{"formula": "CoPd3", "sg": "Imm2", "xc": "r²SCAN + spin-orbit coupling", "orbital moments (spins along c, Co) [μB]": 0.084, "orbital moments (spins along b, Co) [μB]": 0.092}
{"formula": "La₄SbAsSe₂", "sg": "No. 10", "xc": "r²SCAN+rVV10", "nearest neighbours (La–As) [Å]": 3.07, "nearest neighbours (La–Se) [Å]": 3.07, "nearest neighbours (La–Sb) [Å]": 3.15}